First-principles data

When Rh4Sb3As (Pm) is calculated with r²SCAN, the average Bader charge of Rh is -0.38 e, the average Bader charge of Sb is 0.50 e and the average Bader charge of As is 0.02 e.